DFT results

We ran r²SCAN+rVV10+SOC on FrCsAgAlCl6 (space group F-43m) and found that its CBM effective mass is 0.34 m₀. When monoclinic Na2HOCl (space group P21/m) is calculated with GGA-PBEsol, the CBM effective mass is 0.42 m₀.